Computed values

## F [R-3m, rhombohedral], at a pressure of 2 GPa
HSE06+D3 results
remark: doubtful: two programs disagree under rVV10
unit cell dimension a: 2.960 Å
c lattice constant: 10.47 Å
theoretical density: 2.382 g cm⁻³
⟨d_NN⟩: 1.388 Å
d_min(F–first shell): 1.388 Å
longest center-to-vertex distance in the F coordination polyhedron: 1.388 Å
measured: F2 (solid) at ambient pressure: density 1.9 g/cm³

## ScO2 [I4_1/amd, tetragonal]
GGA-PBEsol results
D(E) averaged from about 0.2 eV below to about 0.2 eV above E_F: 1.515 states/eV per atom
relative total energy (C2/m phase taken as zero): 477.4 meV/atom

## HfZrS2 [Pmma, orthorhombic]
SevenNet-l3i5 (machine-learned potential) results
formation energy: -1.5 eV per atom

## As4Se2S3 [C2/c, monoclinic], -3.6% uniaxial strain parallel to [100]
rev-vdW-DF2 results
hole effective mass (harmonic mean over directions): 0.279 m₀
median ħω of optical transitions: 2.977 eV
energy difference ΔE with respect to the unstrained lattice: 7.047 meV/atom
applied uniaxial stress (σ > 0 for tension): -2.558 GPa

## SrAg6F8 [R-3, rhombohedral]
GGA-PBEsol results
remark: doubtful: it relaxed to a cell whose proportions differ from the given one's by over 8%
hole effective mass (harmonic mean over directions): 4.117 m₀

## Hf4Ru5Zn [P4/mmm, tetragonal], at a pressure of 15 GPa
PBEsol+DMFT results
highest long-lived on-site d-electron moment in the paramagnetic (PM) phase: 0.086 Bohr magnetons
maximum short-time (τ = 0) d-shell moment: 1.444 Bohr magnetons
quasiparticle mass renormalisation: 1.084

## Rb2KCu3Bi2 [R-3m, rhombohedral]
GGA-PBEsol results
remark: doubtful
ε_∞ (isotropic average): 9.036
direction-averaged n(0): 3.006

## Cs2TlCl5 [I4mm, tetragonal], +1.5% [110] uniaxial strain, lateral dimensions fixed
r²SCAN0 results
calculated band-gap energy: 4.5 eV

## CaAuAs [P63mc]
GGA-PBEsol results
mean atomic volume: 22 A^3/atom

## ZrCo3Ge2Si2 [Pm]
HSE results
remark: doubtful: it relaxed to a cell whose proportions differ from the given one's by over 8%
mean atomic volume: 14 A^3/atom

## NiCuPt [Imma], at 4.5 GPa
AM05 results
D(E) averaged from about 0.2 eV below to about 0.2 eV above E_F: 1.235 states/eV per atom
spin polarization near the Fermi level: -56.53 %
max. atomic spin moment m_s: 0.453 Bohr magnetons

## alpha-PbO [P4/nmm, tetragonal], +1% uniaxial strain parallel to [100]
r²SCAN+rVV10 results
remark: doubtful
hole effective mass (harmonic mean over directions): 2.175 m₀

## Ni3Cu7 [Cm, monoclinic]
EAM (force field) results
mean atomic volume: 12 A^3/atom

## InGa3SbAs3 [P1, triclinic], lattice fixed to that of InAl3SbAs3
GGA-PBEsol results
Voigt–Reuss–Hill shear modulus: 33.47 GPa
VRH Young's modulus: 84.28 GPa
ν_VRH: 0.259
longitudinal wave speed c_L in a polycrystal: 4.349 km s⁻¹
polycrystalline transverse sound velocity: 2.480 km s⁻¹
Debye temperature from elastic constants: 278.5 K

## Ti2HfVN4 [R3m, rhombohedral]
mBEEF results
mean atomic volume: 10 A^3/atom

## Rb2MgCdF6 [Fm-3m], -1% biaxial strain in the (001) plane
HLE16 results
remark: doubtful
hole effective mass (harmonic mean over directions): 4.588 m₀